Calculated properties

We ran r2SCAN+rVV10 on cubic LaSn₃(110) deposited on cubic BAs(110) (remark: this method failed a lab check: work of separation) and found that its work of separation (WoS) is 1.76 J/m^2.